Calculated properties

DFT-r2SCAN gives La2Ni4AlSi (P-3m1) a real part of the dielectric constant at a wavelength of 633 nm of -4.3 and a dielectric loss factor ε″ at 633 nm wavelength of 16.